Task: estimate the DFT-HSE06 result for triclinic NaZnCdInS4 (space group #1) (P1 order with 80% unlike pairs).
Answer: energy relative to the Cm ordering 9.241 meV per atom

Q: What does DFT-HSE06 give for HfZrS2Se2 (space group P1) (remark: doubtful: it includes the strain energy of another functional's geometry)?
A: The energy relative to the Cm ordering is 0.050 meV per atom.